DFT results

r2SCAN+rVV10 run on (In, Y)-codoped AlN in the rocksalt structure (8.33% and 8.33% of cation sites, respectively), stress-free, one quasi-random Al40In4Y4N48 cell finished: mean Bader charge on Al atoms = 2.53 e, mean Bader charge on Y atoms = 1.98 e, mean Bader charge on In atoms = 1.70 e, mean Bader charge on N atoms = -2.41 e
r2SCAN+rVV10 run on (Ca, Hf)-codoped Al₀.₆₇Sc₀.₃₃N in the rocksalt structure (8.33% and 8.33% of cation sites, respectively), stress-free, one quasi-random Al24Sc16Hf4Ca4N48 cell finished: mean Bader charge on Al atoms = 2.51 e, mean Bader charge on Sc atoms = 1.89 e, mean Bader charge on Ca atoms = 1.38 e, mean Bader charge on Hf atoms = 2.38 e, mean Bader charge on N atoms = -2.20 e
r2SCAN+rVV10 run on vacancy-compensated Ca-doped zinc-blende AlN (12.5% of cation sites substituted, 4.17% of N sites vacant), stress-free, one quasi-random Al42Ca6N46 cell finished: mean Bader charge on Al atoms = 2.47 e, mean Bader charge on Ca atoms = 1.42 e, mean Bader charge on N atoms = -2.44 e
r2SCAN+rVV10 run on Hf₀.₅Zr₀.₅O₂ with the monoclinic P21/c structure and dual cation substitution by Al (12.5%) and Mo (6.25%), stress-free, one quasi-random Hf13Zr13Al4Mo2O64 cell finished: mean Bader charge on Al atoms = 2.59 e, mean Bader charge on Hf atoms = 2.72 e, mean Bader charge on Zr atoms = 2.68 e, mean Bader charge on Mo atoms = 2.84 e, mean Bader charge on O atoms = -1.35 e
r2SCAN+rVV10 run on Ca-Ti co-doped h-BN-like AlN (16.7% Ca, 16.7% Ti of cation sites), constrained to be planar, clamped to the wurtzite phase's (0001) plane at +2% biaxial strain, one quasi-random Al32Ca8Ti8N48 cell finished: mean Bader charge on Al atoms = 2.51 e, mean Bader charge on Ca atoms = 1.38 e, mean Bader charge on Ti atoms = 2.03 e, mean Bader charge on N atoms = -2.24 e
r2SCAN+rVV10 run on NaCl-type AlN with hafnium substituting for 2.08% of the cations and carbon for 2.08% of the anions, stress-free, one quasi-random Al47HfCN47 cell finished: mean Bader charge on Al atoms = 2.54 e, mean Bader charge on Hf atoms = 2.34 e, mean Bader charge on N atoms = -2.53 e, mean Bader charge on C atoms = -2.94 e
r2SCAN+rVV10 run on monoclinic (P21/c) Hf0.5Zr0.5O2 with Al on 6.25% of the cation sites and F on 3.12% of the anion sites, stress-free, one quasi-random Hf15Zr15Al2O62F2 cell finished: mean Bader charge on Al atoms = 2.60 e, mean Bader charge on Hf atoms = 2.72 e, mean Bader charge on Zr atoms = 2.68 e, mean Bader charge on O atoms = -1.36 e, mean Bader charge on F atoms = -0.85 e
r2SCAN+rVV10 run on zb-Al₀.₇₅Sc₀.₂₅N supercell whose cation sublattice is 8.33% titanium and whose anion sublattice is 8.33% carbon, stress-free, one quasi-random Al32Sc12Ti4C4N44 cell finished: mean Bader charge on Al atoms = 2.48 e, mean Bader charge on Sc atoms = 1.86 e, mean Bader charge on Ti atoms = 1.91 e, mean Bader charge on N atoms = -2.26 e, mean Bader charge on C atoms = -2.40 e
r2SCAN+rVV10 run on zinc blende Al0.75Sc0.25N with Mg on 2.08% of the cation sites and Si on 2.08% of the cation sites, stress-free, one quasi-random Al34Sc12SiMgN48 cell finished: mean Bader charge on Al atoms = 2.48 e, mean Bader charge on Sc atoms = 1.86 e, mean Bader charge on Mg atoms = 1.68 e, mean Bader charge on Si atoms = 3.12 e, mean Bader charge on N atoms = -2.33 e
r2SCAN+rVV10 run on antipolar orthorhombic (Pbca) HfO2 with Al on 12.5% of the cation sites and compensating vacancies on 3.12% of the O sites, clamped to the polar phase's (001) plane at -2% biaxial strain, in its own lowest orientation, one quasi-random Hf28Al4O62 cell finished: mean Bader charge on Al atoms = 2.60 e, mean Bader charge on Hf atoms = 2.72 e, mean Bader charge on O atoms = -1.39 e
r2SCAN+rVV10 run on (Zn, Ge)-codoped AlN in the rocksalt structure (4.17% and 4.17% of cation sites, respectively), stress-free, one quasi-random Al44Zn2Ge2N48 cell finished: mean Bader charge on Al atoms = 2.54 e, mean Bader charge on Ge atoms = 2.20 e, mean Bader charge on Zn atoms = 1.22 e, mean Bader charge on N atoms = -2.47 e
r2SCAN+rVV10 run on sphalerite-type Al₀.₇₅Sc₀.₂₅N with Zn and Zr occupying 8.33% and 8.33% of the cation sublattice, respectively, stress-free, one quasi-random Al28Sc12Zr4Zn4N48 cell finished: mean Bader charge on Al atoms = 2.48 e, mean Bader charge on Sc atoms = 1.87 e, mean Bader charge on Zn atoms = 1.05 e, mean Bader charge on Zr atoms = 2.25 e, mean Bader charge on N atoms = -2.19 e
r2SCAN+rVV10 run on layered hexagonal (held flat) AlN with Zn on 16.7% of the cation sites and Si on 16.7% of the cation sites, clamped to the wurtzite phase's (0001) plane at 0% biaxial strain, one quasi-random Al32Zn8Si8N48 cell finished: mean Bader charge on Al atoms = 2.52 e, mean Bader charge on Zn atoms = 1.14 e, mean Bader charge on Si atoms = 3.16 e, mean Bader charge on N atoms = -2.40 e